GFN1-xTB (tight binding) predicts that a Sb$_{Ge}$ center (site 2 of 3) in ordered Ge$_{0.875}$Si$_{0.125}$ (R3) (1 of 28 replaced) has an electronic density of states near the Fermi level (within about 0.4 eV) of 0.235 states/eV per atom.

PBEsol predicts that a Vac$_{Ga}^{0}$ center (next to 3 As and 1 P) in Ga$_{4}$N$_{2}$PAs (P3m1) (32-site supercell) has an electronic density of states near the Fermi level (within about 0.4 eV) of 0.137 states/eV per atom.